Relaxed structures from a DFT study of these cases:
- an As dangling bond (backed by three Ga) with added H near the interface of HfO2 on GaAs(110)
- an As dangling bond (backed by three Ga) near the interface of HfO2 on GaAs(110)

They can include metastable forms and reference structures, such as a clean host or a free molecule. Learned potentials proposed many of the starting structures, and made any amorphous part.

A periodic cell (As48Ga48H4Hf39O78, charge -1, net moment 1 μB), relaxed in r2SCAN:
217
Lattice="11.3358 0 0 0 12.0234 0 -0.0142 0.5917 27.5038" pbc="T T T"
Ga 8.186 2.264 0.105
As 1.224 0.118 0.326
As 6.878 4.357 0.289
As 1.322 4.045 0.439
Ga 8.616 10.336 0.427
Ga 2.813 2.047 0.45
As 7.272 8.268 0.546
Ga 8.473 6.154 0.615
Ga 2.616 10.157 0.595
As 1.26 8.074 0.747
Ga 2.621 6.039 0.793
Ga 5.818 0.178 2.201
As 9.787 2.172 2.201
Ga 11.301 0.212 2.398
As 4.278 2.114 2.43
Ga 11.29 4.079 2.448
Ga 5.644 4.168 2.409
Ga 5.686 8.225 2.425
As 4.286 10.23 2.376
As 4.301 6.2 2.507
As 9.893 10.221 2.536
As 9.921 6.13 2.566
Ga 11.217 8.19 2.705
Ga 8.491 2.153 4.307
As 1.395 0.194 4.424
As 7.054 0.164 4.357
Ga 2.884 2.148 4.443
As 1.436 4.149 4.41
As 7.052 4.141 4.428
Ga 2.847 10.229 4.403
Ga 8.444 6.148 4.501
Ga 2.831 6.183 4.482
As 7.075 8.188 4.464
Ga 8.466 10.211 4.502
As 1.437 8.203 4.561
As 9.903 2.175 6.343
Ga 5.664 0.169 6.377
Ga 0.003 4.17 6.398
Ga 5.654 4.162 6.447
As 4.227 10.203 6.434
Ga -0.003 0.182 6.455
As 4.241 2.159 6.478
As 4.25 6.178 6.482
As 9.91 6.176 6.466
Ga 5.646 8.198 6.455
Ga 11.328 8.188 6.536
As 9.918 10.194 6.487
Ga 8.491 2.178 8.358
As 1.432 4.184 8.386
As 7.088 12.182 8.375
Ga 2.821 2.161 8.479
As 7.064 4.174 8.453
Ga 2.843 6.188 8.495
Ga 8.484 6.183 8.461
As 1.421 8.181 8.52
As 7.069 8.2 8.459
Ga 2.813 10.209 8.454
Ga 8.518 10.185 8.501
As 1.383 12.2 8.495
As 9.947 2.2 10.339
Ga 0.036 4.196 10.372
Ga 5.61 4.174 10.45
Ga 5.654 12.189 10.358
As 4.216 2.153 10.491
As 4.241 6.206 10.514
As 9.904 6.172 10.455
Ga 0.026 8.144 10.54
Ga 5.627 8.234 10.451
As 4.178 10.216 10.476
As 9.966 10.161 10.512
Ga -0.002 12.206 10.551
As 7.248 12.185 12.231
Ga 8.471 2.278 12.262
As 1.498 4.171 12.331
Ga 8.361 6.215 12.367
As 7.002 4.195 12.45
As 7.002 8.232 12.454
Ga 8.55 10.125 12.511
Ga 2.714 10.209 12.507
Ga 2.888 2.134 12.595
Ga 2.948 6.147 12.639
As 1.429 8.116 12.574
As 1.342 12.233 12.647
Ga 5.644 12.109 13.965
As 9.996 2.332 14.204
Ga 11.3 4.493 14.153
As 9.65 6.239 14.411
Ga 11.157 8.193 14.434
As 4.13 10.229 14.423
Ga 5.656 4.171 14.541
Ga 5.616 8.242 14.508
As 4.309 2.073 14.587
Ga 11.103 12.222 14.646
As 4.249 6.195 14.739
As 9.77 10.189 14.688
H 8.942 2.405 15.286
O 1.139 5.051 15.424
O 6.453 11.673 15.622
H 6.582 8.449 15.715
O 6.99 4.136 15.959
O 0.394 8.019 16.321
O 0.077 0.712 16.517
Hf 8.308 5.628 16.74
Hf 4.36 11.909 16.657
Hf 1.576 6.251 16.822
O 8.653 7.895 17.211
O 9.057 3.828 17.287
Hf 10.234 9.057 17.365
Hf 7.237 11.633 17.408
O 3.078 1.185 17.491
O 5.839 1.21 17.483
O 6.504 6.299 17.459
O 2.715 10.744 17.513
Hf 6.912 2.877 17.625
O 8.514 1.328 17.667
Hf 10.381 2.343 17.662
O 2.898 4.913 17.691
O 3.221 7.482 17.675
O 5.361 10.527 17.82
O 8.973 10.656 17.811
O 5.092 3.804 17.9
O 0.257 5.528 18.051
Hf 4.625 5.948 18.089
Hf 1.282 12.195 18.079
O 1.077 2.466 18.2
Hf 3.204 3.022 18.396
Hf 3.676 9.289 18.542
O 8.746 5.959 18.717
O 0.024 10.44 18.73
Hf 7.413 7.563 18.949
O 10.801 0.93 19.134
O 10.639 7.949 19.071
O 5.274 7.801 19.264
O 7.272 11.78 19.498
O 10.41 3.428 19.648
Hf 10.568 5.945 19.637
Hf 9.349 11.658 19.627
O 7.148 3.223 19.658
O 2.138 9.078 19.912
O 7.699 9.259 19.901
O 1.929 0.696 19.993
O 2.242 3.769 20.049
O 4.851 5.271 20.045
O 4.335 2.168 20.052
O 4.199 10.348 20.264
Hf 0.149 9.159 20.445
Hf 0.721 2.422 20.451
Hf 6.27 10.469 20.657
O 7.224 6.685 20.758
Hf 8.775 3.341 20.916
O 8.935 1.228 20.981
Hf 5.513 3.484 20.983
O 0.688 6.391 21.04
O 9.443 5.23 21.19
O 10.11 10.614 21.16
Hf 3.482 0.609 21.263
Hf 5.281 6.87 21.341
O 3.3 7.089 21.498
Hf 2.285 5.181 21.568
O 5.417 12.12 21.598
O 10.104 8.065 21.701
Hf 3.134 9.183 21.828
O 5.33 8.862 21.975
O 0.163 1.291 22.093
O 0.893 3.709 22.118
O 7.225 4.279 22.109
O 4.095 4.267 22.279
O 1.148 8.927 22.283
O 7.483 10.832 22.331
Hf 8.208 6.151 22.537
O 2.874 1.888 22.595
O 3.003 11.107 22.565
O 5.91 2.313 22.726
Hf 9.144 9.57 22.835
Hf 9.677 0.88 22.882
O 9.316 2.978 22.857
O 7.798 8.077 23.011
Hf 0.201 7.252 23.085
O 5.891 6.471 23.21
O 1.783 5.894 23.393
Hf 6.231 12.274 23.407
O 10.014 6.01 23.598
Hf 0.947 2.426 23.76
O 10.064 11.152 23.835
Hf 4.222 3.043 23.992
Hf 7.591 3.156 24.02
Hf 6.151 8.777 23.994
O 3.423 8.921 23.982
O 7.904 1.117 24.051
O 10.232 8.552 24.217
O 5.415 10.649 24.264
O 4.561 0.973 24.502
O 7.834 5.291 24.474
O 10.702 1.471 24.625
H 7.769 9.724 24.605
Hf 3.402 11.362 24.566
O 1.698 12.452 24.687
O 4.008 5.062 24.817
O 2.422 3.228 24.86
O 0.187 4.22 24.912
O 5.924 3.554 25.027
Hf 5.828 5.725 25.172
O 0.871 7.266 25.204
Hf 2.036 5.271 25.299
Hf 9.814 5.078 25.375
O 0.906 9.874 25.376
Hf 11.29 11.692 25.422
O 5.891 7.67 25.578
Hf 2.522 8.564 25.684
O 8.815 3.356 25.807
Hf 10.693 8.586 26.114
O 3.144 6.802 26.437
O 3.373 10.338 26.356
O 9.729 6.757 26.582
O 9.995 10.447 26.641
H 3.866 2.603 26.813
As 6.992 0.71 27.501

A periodic cell (As48Ga48H4Hf39O78, charge -2), relaxed in r2SCAN:
217
Lattice="11.3358 0 0 0 12.0234 0 -0.0142 0.5917 27.5038" pbc="T T T"
Ga 8.132 2.353 0.144
Ga 8.722 10.299 0.188
As 1.343 0.044 0.297
As 6.765 4.482 0.332
Ga 2.814 2.03 0.487
As 1.236 3.949 0.466
Ga 2.804 10.104 0.583
As 1.396 8.074 0.715
Ga 2.532 5.913 0.922
Ga 7.612 6.734 0.976
Ga 5.85 0.073 2.181
As 9.741 2.142 2.195
Ga 11.277 0.145 2.309
Ga 5.541 4.08 2.426
Ga 11.101 4.142 2.381
As 9.701 6.234 2.374
Ga 5.86 7.903 2.381
As 4.467 10.026 2.352
As 9.822 10.171 2.417
As 4.267 1.992 2.452
As 4.203 6.09 2.633
Ga 11.181 8.162 2.598
Ga 8.463 2.122 4.308
Ga 2.896 10.13 4.321
As 1.383 0.099 4.356
As 7.057 0.121 4.35
Ga 2.797 2.107 4.402
As 1.309 4.116 4.367
As 7.052 4.129 4.401
Ga 2.733 6.112 4.546
Ga 8.474 6.151 4.483
As 7.046 8.138 4.532
As 1.388 8.162 4.503
Ga 8.446 10.148 4.451
Ga 5.632 0.139 6.341
As 9.896 2.118 6.339
As 4.202 2.138 6.435
Ga 5.645 4.132 6.413
Ga 11.314 4.118 6.404
As 4.204 10.166 6.417
Ga -0.001 12.143 6.411
As 4.225 6.142 6.503
As 9.914 6.133 6.466
Ga 5.627 8.168 6.487
Ga 11.321 8.156 6.506
As 9.902 10.15 6.455
Ga 8.484 2.139 8.347
As 7.057 4.142 8.437
As 1.429 4.152 8.389
Ga 2.805 10.182 8.439
As 7.064 12.154 8.351
Ga 2.822 2.134 8.46
Ga 2.842 6.156 8.511
Ga 8.48 6.154 8.452
As 1.419 8.152 8.502
As 7.06 8.169 8.484
Ga 8.506 10.158 8.472
As 1.378 12.173 8.475
As 9.948 2.181 10.335
Ga 5.652 12.166 10.341
Ga 0.042 4.175 10.376
Ga 5.618 4.154 10.443
As 4.218 2.134 10.482
As 4.245 6.185 10.533
As 9.909 6.153 10.454
Ga 0.035 8.127 10.526
Ga 5.633 8.214 10.47
As 9.969 10.142 10.495
As 4.177 10.195 10.468
Ga 0.003 12.188 10.537
As 7.265 12.173 12.204
Ga 8.484 2.267 12.26
As 1.502 4.161 12.349
As 7.015 4.184 12.449
Ga 8.378 6.203 12.371
As 7.014 8.221 12.471
Ga 8.564 10.114 12.5
Ga 2.735 10.206 12.507
Ga 2.899 2.122 12.589
As 1.443 8.11 12.573
As 1.348 12.224 12.646
Ga 2.96 6.134 12.655
Ga 5.69 12.104 13.954
As 9.998 2.336 14.216
Ga 11.316 4.496 14.181
As 9.662 6.244 14.424
Ga 11.177 8.194 14.436
As 4.161 10.238 14.423
Ga 5.634 8.24 14.522
As 4.346 2.065 14.569
Ga 5.693 4.172 14.554
As 9.789 10.194 14.687
Ga 11.118 12.236 14.658
As 4.273 6.184 14.757
H 8.946 2.393 15.302
O 1.152 5.056 15.459
O 6.532 11.714 15.601
H 6.591 8.455 15.735
O 7.028 4.153 15.976
O 0.411 8.025 16.322
O 0.095 0.742 16.527
Hf 4.383 11.957 16.632
Hf 8.336 5.657 16.772
Hf 1.585 6.267 16.85
O 8.668 7.925 17.243
O 9.079 3.853 17.318
Hf 10.255 9.099 17.35
Hf 7.246 11.637 17.41
O 3.099 1.225 17.475
O 5.874 1.229 17.474
O 6.54 6.33 17.46
O 2.778 10.787 17.5
Hf 6.946 2.9 17.65
O 3.268 7.513 17.645
O 8.541 1.348 17.734
Hf 10.405 2.368 17.695
O 2.912 4.947 17.739
O 5.405 10.537 17.749
O 9.007 10.701 17.846
O 5.114 3.819 17.88
O 0.25 5.561 18.075
Hf 4.662 5.974 18.075
Hf 1.314 12.207 18.075
O 1.093 2.493 18.217
Hf 3.234 3.042 18.407
Hf 3.758 9.316 18.502
O 0.137 10.431 18.639
O 8.734 5.984 18.775
Hf 7.43 7.602 18.987
O 10.659 7.974 19.054
O 10.827 0.945 19.157
O 5.305 7.791 19.272
O 7.245 11.813 19.517
O 7.193 3.268 19.683
O 10.423 3.469 19.688
Hf 10.573 5.984 19.675
Hf 9.311 11.749 19.655
O 2.213 9.109 19.852
O 7.738 9.312 19.913
O 1.966 0.701 19.992
O 4.391 2.181 20.038
O 4.974 5.28 20.016
O 2.285 3.761 20.067
O 4.297 10.355 20.24
Hf 0.222 9.19 20.365
Hf 0.739 2.427 20.466
Hf 6.339 10.495 20.751
O 7.277 6.851 20.877
O 8.925 1.291 21.021
Hf 8.801 3.435 20.982
Hf 5.562 3.492 20.995
O 0.74 6.435 21.015
O 10.173 10.623 21.075
Hf 3.517 0.649 21.268
O 9.453 5.318 21.261
Hf 5.299 6.805 21.38
O 3.335 7.106 21.491
Hf 2.286 5.18 21.57
O 10.12 8.073 21.676
O 5.447 12.137 21.651
Hf 3.196 9.213 21.765
O 5.39 8.851 21.964
O 0.13 1.324 22.101
O 0.864 3.74 22.089
O 4.156 4.362 22.248
O 7.233 4.386 22.151
O 1.205 8.957 22.192
O 7.588 10.894 22.409
O 2.888 1.989 22.517
O 3.022 11.127 22.531
Hf 8.229 6.301 22.642
O 5.918 2.365 22.738
Hf 9.282 9.597 22.767
Hf 9.638 0.931 22.943
O 9.314 3.044 22.916
Hf 0.304 7.299 23.063
O 5.939 6.579 23.294
O 7.834 8.283 23.348
O 1.772 5.842 23.383
Hf 6.199 12.338 23.478
O 10.044 6.142 23.642
Hf 0.922 2.463 23.762
O 10.074 11.181 23.81
O 3.561 8.957 23.884
Hf 4.202 3.05 23.967
Hf 5.897 8.731 24.038
O 7.882 1.191 24.104
Hf 7.606 3.241 24.089
O 10.493 8.699 24.148
O 5.466 10.655 24.281
O 4.498 0.965 24.462
O 7.82 5.391 24.542
O 1.774 0.591 24.584
O 10.716 1.482 24.643
Hf 3.279 11.272 24.582
O 2.417 3.244 24.849
O 3.975 5.072 24.754
O 0.173 4.236 24.895
O 5.889 3.609 25.034
O 1.194 7.434 25.089
O 1.375 10.096 25.224
Hf 2.014 5.251 25.333
Hf 5.737 5.711 25.269
Hf 9.836 5.145 25.402
Hf 0.113 11.678 25.357
O 5.074 7.659 25.521
Hf 2.979 8.403 25.737
H 8.839 8.598 25.758
O 8.771 3.413 25.855
Hf 10.978 8.537 26.08
O 3.655 10.245 26.394
O 10.244 6.728 26.472
O 3.089 6.554 26.601
As 7.619 8.944 26.595
O 10.343 10.494 26.622
H 3.85 2.722 26.834
As 7.022 0.741 27.475

A periodic cell (As48Ga48H4Hf39O78, charge -1, net moment 1 μB), relaxed in HSE06:
217
Lattice="11.3358 0 0 0 12.0234 0 -0.0142 0.5917 27.5038" pbc="T T T"
As 7.004 0.114 0
Ga 8.188 2.261 0.103
As 1.22 0.114 0.329
As 6.876 4.351 0.286
Ga 2.812 2.04 0.45
As 1.323 4.038 0.442
Ga 8.622 10.34 0.421
Ga 8.479 6.139 0.614
As 7.28 8.263 0.567
Ga 2.614 10.155 0.593
Ga 2.621 6.033 0.79
As 1.257 8.068 0.751
Ga 5.819 0.175 2.201
As 9.783 2.169 2.197
Ga 11.297 0.209 2.401
As 4.277 2.108 2.431
Ga 11.289 4.075 2.449
Ga 5.642 4.162 2.407
Ga 5.676 8.223 2.436
As 4.282 10.23 2.377
As 4.298 6.194 2.508
As 9.889 10.219 2.534
As 9.922 6.125 2.566
Ga 11.212 8.188 2.711
Ga 8.49 2.151 4.305
As 1.392 0.192 4.425
As 7.052 0.162 4.356
Ga 2.884 2.145 4.444
As 1.436 4.144 4.41
As 7.049 4.138 4.427
Ga 2.844 10.228 4.403
Ga 8.442 6.144 4.501
Ga 2.828 6.178 4.481
As 7.073 8.186 4.465
Ga 8.464 10.209 4.503
As 1.437 8.201 4.562
As 9.902 2.173 6.341
Ga 5.663 0.167 6.377
Ga 0.002 4.167 6.397
Ga 5.653 4.159 6.447
As 4.226 10.201 6.434
Ga 11.331 0.18 6.456
As 4.24 2.157 6.479
As 4.25 6.175 6.481
As 9.909 6.173 6.464
Ga 5.645 8.196 6.456
Ga 11.327 8.186 6.536
As 9.917 10.191 6.487
Ga 8.49 2.177 8.357
As 1.432 4.182 8.385
As 7.088 12.18 8.374
Ga 2.82 2.159 8.48
As 7.064 4.173 8.454
Ga 2.843 6.186 8.494
Ga 8.484 6.182 8.461
As 1.421 8.179 8.519
As 7.069 8.199 8.459
Ga 2.812 10.208 8.454
Ga 8.519 10.184 8.502
As 1.381 12.198 8.497
As 9.948 2.2 10.337
Ga 0.038 4.195 10.372
Ga 5.609 4.174 10.45
Ga 5.627 8.235 10.449
Ga 5.654 12.187 10.358
As 4.216 2.151 10.492
As 4.241 6.206 10.512
As 9.905 6.171 10.454
Ga 0.028 8.142 10.54
As 4.176 10.216 10.477
As 9.969 10.158 10.512
Ga -0.002 12.206 10.555
As 7.258 12.183 12.223
Ga 8.47 2.281 12.259
As 1.503 4.171 12.329
Ga 8.361 6.215 12.364
As 7 4.196 12.453
As 7.002 8.232 12.452
Ga 8.555 10.12 12.511
Ga 2.714 10.21 12.508
Ga 2.889 2.131 12.596
Ga 2.95 6.147 12.636
As 1.431 8.115 12.573
As 1.34 12.234 12.651
Ga 5.659 12.103 13.96
As 9.999 2.342 14.197
Ga 11.309 4.499 14.155
As 9.654 6.244 14.406
Ga 11.165 8.197 14.437
As 4.138 10.233 14.42
Ga 5.657 4.17 14.548
Ga 5.615 8.241 14.506
As 4.321 2.063 14.577
Ga 11.104 12.233 14.65
As 4.246 6.194 14.736
As 9.778 10.193 14.684
H 8.952 2.42 15.286
O 1.133 5.054 15.435
O 6.442 11.676 15.63
H 6.59 8.438 15.713
O 6.984 4.137 15.969
O 0.394 8.024 16.32
O 0.078 0.728 16.517
Hf 8.306 5.626 16.74
Hf 4.359 11.92 16.654
Hf 1.583 6.257 16.823
O 8.651 7.891 17.209
O 9.046 3.822 17.29
Hf 10.227 9.057 17.364
Hf 7.227 11.628 17.416
O 3.075 1.199 17.482
O 5.843 1.208 17.487
O 6.507 6.296 17.466
O 2.719 10.76 17.517
Hf 6.912 2.875 17.634
O 8.515 1.325 17.682
Hf 10.378 2.344 17.668
O 2.906 4.917 17.688
O 3.227 7.485 17.677
O 5.354 10.532 17.814
O 8.964 10.651 17.809
O 5.094 3.806 17.915
O 0.272 5.551 18.065
Hf 4.627 5.949 18.094
Hf 1.287 12.212 18.079
O 1.077 2.468 18.206
Hf 3.203 3.028 18.401
Hf 3.675 9.296 18.541
O 8.752 5.959 18.711
O 0.011 10.449 18.726
Hf 7.414 7.555 18.947
O 10.811 0.937 19.132
O 10.636 7.959 19.074
O 5.272 7.79 19.264
O 7.278 11.77 19.501
O 10.409 3.427 19.647
Hf 10.57 5.956 19.64
Hf 9.354 11.667 19.616
O 7.147 3.218 19.665
O 2.137 9.095 19.912
O 7.676 9.249 19.896
O 1.938 0.71 19.992
O 2.239 3.777 20.048
O 4.332 2.175 20.058
O 4.845 5.273 20.054
O 4.21 10.333 20.262
Hf 0.723 2.428 20.448
Hf 0.147 9.172 20.443
Hf 6.272 10.466 20.665
O 7.22 6.676 20.755
Hf 8.775 3.341 20.915
O 8.945 1.23 20.98
Hf 5.511 3.49 20.988
O 0.687 6.381 21.048
O 9.436 5.231 21.185
O 10.1 10.616 21.151
Hf 3.486 0.62 21.267
Hf 5.282 6.88 21.334
O 3.303 7.093 21.502
Hf 2.288 5.179 21.576
O 5.417 12.12 21.599
O 10.116 8.075 21.696
Hf 3.129 9.186 21.829
O 5.323 8.862 21.987
O 0.165 1.3 22.09
O 0.907 3.704 22.121
O 7.226 4.269 22.107
O 4.095 4.261 22.285
O 1.146 8.927 22.273
O 7.474 10.82 22.34
Hf 8.2 6.146 22.535
O 2.876 1.888 22.606
O 3.006 11.113 22.552
O 5.906 2.313 22.731
Hf 9.149 9.572 22.833
Hf 9.683 0.888 22.883
O 9.309 2.977 22.855
O 7.806 8.077 23
Hf 0.197 7.253 23.078
O 5.903 6.471 23.201
O 1.784 5.903 23.395
Hf 6.229 12.273 23.407
O 10.006 6.017 23.595
Hf 0.961 2.417 23.756
O 10.063 11.158 23.829
O 7.904 1.117 24.041
Hf 4.224 3.036 23.997
Hf 7.589 3.154 24.02
Hf 6.171 8.779 23.989
O 3.39 8.964 23.991
O 10.234 8.554 24.212
O 5.424 10.645 24.27
O 4.563 0.961 24.494
O 7.835 5.282 24.468
O 10.713 1.468 24.619
H 7.789 9.721 24.602
Hf 3.406 11.342 24.558
O 1.699 12.432 24.688
O 4.009 5.06 24.819
O 2.423 3.231 24.861
O 0.191 4.228 24.913
O 5.925 3.559 25.024
Hf 5.828 5.723 25.162
O 0.863 7.268 25.204
Hf 2.034 5.27 25.295
Hf 9.814 5.078 25.368
O 0.893 9.868 25.391
Hf 11.29 11.689 25.42
O 5.902 7.668 25.564
Hf 2.505 8.565 25.694
O 8.815 3.36 25.808
Hf 10.687 8.582 26.109
O 3.133 6.802 26.434
O 3.364 10.336 26.358
O 9.723 6.753 26.579
O 9.989 10.445 26.636
H 3.872 2.59 26.814

A periodic cell (As48Ga48H4Hf39O78, charge -2), relaxed in HSE06:
217
Lattice="11.3358 0 0 0 12.0234 0 -0.0142 0.5917 27.5038" pbc="T T T"
Ga 8.138 2.35 0.143
Ga 8.724 10.295 0.186
As 1.342 0.037 0.3
As 6.769 4.475 0.331
Ga 2.814 2.022 0.487
As 1.242 3.944 0.469
Ga 2.808 10.102 0.581
As 1.399 8.072 0.719
Ga 2.539 5.91 0.918
Ga 7.619 6.724 0.976
Ga 5.855 0.07 2.18
As 9.742 2.14 2.192
Ga 11.276 0.142 2.31
Ga 5.541 4.077 2.422
Ga 11.101 4.142 2.379
As 9.704 6.232 2.373
Ga 5.863 7.903 2.383
As 4.47 10.024 2.353
As 9.821 10.168 2.416
As 4.27 1.987 2.453
As 4.207 6.089 2.632
Ga 11.181 8.161 2.602
As 7.058 0.12 4.35
Ga 8.464 2.122 4.304
Ga 2.898 10.129 4.318
As 1.384 0.096 4.355
Ga 2.797 2.104 4.401
As 1.309 4.112 4.363
As 7.053 4.128 4.398
Ga 2.732 6.109 4.543
Ga 8.475 6.149 4.482
As 7.048 8.137 4.534
As 1.391 8.162 4.503
Ga 8.447 10.146 4.452
Ga 5.632 0.138 6.34
As 9.896 2.116 6.336
As 4.203 2.137 6.434
Ga 5.646 4.131 6.411
Ga 11.315 4.116 6.402
As 4.204 10.165 6.416
Ga 0.001 12.142 6.41
As 4.226 6.14 6.501
As 9.915 6.132 6.466
Ga 5.626 8.167 6.487
Ga 11.322 8.155 6.505
As 9.903 10.149 6.455
Ga 8.484 2.139 8.345
As 7.065 12.153 8.35
As 7.057 4.141 8.437
As 1.43 4.151 8.387
Ga 2.805 10.183 8.438
Ga 2.824 2.132 8.461
Ga 2.843 6.155 8.51
Ga 8.48 6.153 8.45
As 1.42 8.151 8.501
As 7.061 8.169 8.484
Ga 8.507 10.158 8.473
As 1.377 12.173 8.476
As 9.95 2.181 10.332
Ga 5.653 12.165 10.341
Ga 0.043 4.175 10.374
Ga 5.617 4.154 10.443
As 4.219 2.132 10.483
As 4.245 6.186 10.531
As 9.91 6.152 10.452
Ga 0.036 8.126 10.525
Ga 5.633 8.216 10.469
As 9.971 10.141 10.494
As 4.175 10.196 10.47
Ga 0.003 12.188 10.539
As 7.275 12.171 12.197
Ga 8.484 2.271 12.256
As 1.506 4.161 12.346
Ga 8.377 6.203 12.368
As 7.012 4.185 12.453
As 7.014 8.22 12.47
Ga 8.568 10.11 12.5
Ga 2.733 10.207 12.508
Ga 2.9 2.12 12.59
As 1.444 8.109 12.572
As 1.346 12.226 12.65
Ga 2.962 6.135 12.651
Ga 5.702 12.099 13.95
As 10.001 2.345 14.208
Ga 11.323 4.502 14.18
As 9.666 6.248 14.419
Ga 11.183 8.197 14.439
As 4.167 10.241 14.42
Ga 5.631 8.238 14.52
As 4.356 2.057 14.561
Ga 5.692 4.171 14.562
As 9.795 10.198 14.684
Ga 11.119 12.246 14.661
As 4.267 6.184 14.755
H 8.956 2.41 15.3
O 1.144 5.056 15.47
O 6.515 11.714 15.613
H 6.596 8.443 15.733
O 7.02 4.154 15.988
O 0.41 8.029 16.321
O 0.095 0.755 16.527
Hf 4.383 11.964 16.632
Hf 8.333 5.654 16.773
Hf 1.593 6.27 16.849
O 8.666 7.921 17.242
O 9.07 3.847 17.32
Hf 10.25 9.098 17.351
Hf 7.239 11.633 17.418
O 3.096 1.234 17.47
O 5.877 1.227 17.48
O 6.542 6.327 17.47
O 2.78 10.798 17.503
O 8.542 1.345 17.744
Hf 10.402 2.368 17.7
Hf 6.944 2.897 17.66
O 2.92 4.948 17.734
O 3.272 7.512 17.652
O 5.398 10.542 17.751
O 9.001 10.698 17.847
O 5.115 3.819 17.898
O 0.266 5.582 18.088
Hf 4.663 5.972 18.082
Hf 1.315 12.219 18.077
O 1.091 2.491 18.223
Hf 3.231 3.046 18.412
Hf 3.752 9.321 18.503
O 0.13 10.436 18.637
O 8.74 5.984 18.767
Hf 7.432 7.595 18.984
O 10.655 7.982 19.06
O 10.833 0.948 19.155
O 5.304 7.781 19.274
O 7.251 11.807 19.519
O 7.19 3.263 19.692
O 10.421 3.467 19.688
Hf 10.574 5.991 19.678
Hf 9.312 11.757 19.65
O 2.21 9.121 19.855
O 7.714 9.306 19.905
O 1.97 0.712 19.993
O 4.384 2.188 20.046
O 4.965 5.283 20.026
O 2.279 3.769 20.065
O 4.3 10.343 20.24
Hf 0.218 9.2 20.366
Hf 0.739 2.432 20.465
Hf 6.336 10.493 20.753
O 7.275 6.847 20.874
O 8.934 1.292 21.023
Hf 8.799 3.437 20.983
Hf 5.557 3.496 21.001
O 0.737 6.427 21.023
O 10.161 10.623 21.069
Hf 3.517 0.656 21.275
O 9.444 5.32 21.256
Hf 5.3 6.82 21.37
O 3.337 7.108 21.496
Hf 2.288 5.178 21.578
O 5.443 12.137 21.648
O 10.127 8.084 21.675
Hf 3.19 9.215 21.767
O 5.383 8.854 21.968
O 0.131 1.333 22.101
O 0.877 3.734 22.092
O 7.232 4.378 22.151
O 1.203 8.957 22.187
O 4.151 4.35 22.255
O 7.58 10.889 22.409
O 2.888 1.986 22.53
O 3.024 11.129 22.526
Hf 8.22 6.298 22.642
O 5.914 2.364 22.743
Hf 9.281 9.599 22.767
Hf 9.644 0.939 22.945
O 9.306 3.043 22.915
Hf 0.298 7.3 23.059
O 5.944 6.582 23.286
O 7.831 8.285 23.345
O 1.768 5.847 23.383
Hf 6.202 12.336 23.472
O 10.035 6.146 23.639
Hf 0.933 2.456 23.762
O 10.074 11.185 23.803
O 3.559 8.978 23.89
Hf 4.201 3.045 23.973
Hf 5.894 8.733 24.037
O 7.882 1.192 24.096
Hf 7.604 3.241 24.091
O 10.489 8.699 24.146
O 5.473 10.658 24.283
O 4.503 0.958 24.457
O 7.818 5.385 24.537
O 1.775 0.578 24.59
O 10.726 1.476 24.64
Hf 3.289 11.269 24.58
O 3.972 5.067 24.756
O 2.416 3.246 24.852
O 0.174 4.241 24.896
O 5.889 3.614 25.03
O 1.189 7.435 25.085
O 1.369 10.085 25.236
Hf 2.01 5.251 25.33
Hf 5.731 5.711 25.26
Hf 9.837 5.148 25.397
Hf 0.115 11.672 25.355
O 5.07 7.657 25.509
Hf 2.966 8.408 25.736
H 8.829 8.588 25.745
O 8.771 3.42 25.855
Hf 10.977 8.536 26.076
O 3.65 10.247 26.391
O 10.244 6.727 26.466
O 3.081 6.56 26.593
As 7.62 8.937 26.597
O 10.337 10.492 26.615
H 3.858 2.71 26.833
As 7.029 0.737 27.478
